Simulation summary

Task: estimate the hybrid DFT (HSE06) result for the (001) surface of BaS3 in P-421m (ending in 2 S over S, from the bulk band edges).
Answer: electron affinity χ 4.04 eV